orthorhombic MgSn₃Zn₂O₆ (magnesium tin zinc oxide) [Pmm2], V_{Sn}⁰ (site 1 of 2), 24-atom cell
functional: r2SCAN0
computed widest DOS gap near the Fermi level EF: 1.237 eV
computed HOMO-LUMO energy gap ΔEHL: 1.074 eV

MgPb3S4 [C2/m], Ga substituting for Mg, 1 in 6
functional: DFT-PBEsol
lattice parameter a: 6.991 Å
unit cell dimension b: 4.039 Å
lattice constant c: 26.87 Å
average distance from the dopant site to its 6 nearest neighbors: 2.740 Å
volumetric strain based on volume per atom: 0.138 %

orthorhombic CdHgTe₂ (cadmium mercury telluride) [Pnma], (001) surface plane, 18.0 Å film
functional: HSE12s
computed lowest direct band-gap energy E_dir: 1.522 eV

Cr2Rh [Fd-3m]
functional: hybrid DFT (HSE06)
density of states N(E) averaged over approximately EF ± 0.4 eV: 0.518 states/eV per atom

tetragonal W-Mo-Co compound WMo₂Co₂(100) surface [I4mm], 10.8 Å film
functional: DFT (r2SCAN)
net spin moment: 0.5 μB/atom

monoclinic Ti₂VC₂ (titanium vanadium carbide) [C2/m]
functional: DFT-PBEsol
lowest Γ-point phonon frequency excluding acoustic modes (imaginary reported as negative): 186.1 cm^-1

tetragonal Y₂Ge₃N₄O₃(100) surface [P4̄2₁m], 7.8 Å film
functional: MACE-MPA-0 (machine-learned potential)
specific surface energy: 1.5 J m⁻²

rhombohedral Sr₃MoO₆ (strontium molybdenum oxide) [R3̄], Srᵢ⁰, 40-atom cell, from the pure elements
functional: revTPSS
remark: doubtful: it includes the strain energy of another functional's geometry
E_form: 0.5 eV

Rb2HOCl [P21/m], (010) surface, 8.8 Å film
functional: r2SCAN+rVV10
electron affinity χ: 1.3 eV

tetragonal Ta-W-Pt compound Ta₅W₄Pt(110) surface [P4/mmm], 9.1 Å film
functional: r2SCAN+SOC
density of states N(E) averaged over approximately EF ± 0.2 eV: 0.682 states/eV per atom

Pd₃In₂Sb (palladium indium antimonide), (110) film, about 12 Å thick (on the ordered crystal's own axes), with Ga for the outermost In
functional: hybrid DFT (HSE06)
density of states N(E) averaged over approximately EF ± 0.2 eV: 0.377 states/eV per atom

tetragonal La₂Ni₃P₄ (lanthanum nickel phosphide) [P4̄m2], V_{P}⁰ (3-fold site), 36-atom cell, from the pure elements
functional: DFT (LDA)
remark: doubtful: it includes the strain energy of another functional's geometry
E_form: 2.3 eV

Ca2RuIr3Si4 [P-4m2], La substituting for Ca, 1 in 8
functional: DFT (r2SCAN)
substitution energy: -0.7 eV

tetragonal Y-Ti-Co compound YTi₂Co₃(110) surface [P4/mmm], 4.2 Å film
functional: DFT-PBEsol
density of states N(E) averaged over approximately EF ± 0.2 eV: 0.957 states/eV per atom

orthorhombic Ca₂Al₂O₅ (calcium aluminum oxide) [Ima2], Pd_{Ca}, 1 in 8
functional: hybrid DFT (HSE06)
lattice parameter a: 14.30 Å
unit cell dimension b: 5.410 Å
lattice constant c: 5.239 Å
average distance from the dopant site to its 7 nearest neighbors: 2.393 Å
volumetric strain based on volume per atom: -0.225 %

Y₃Si (yttrium silicide), (010) film, about 14 Å thick, with La for the outermost Y
functional: hybrid DFT (HSE06)
remark: doubtful: this k-mesh is coarse for a metal
work function: 2.6 eV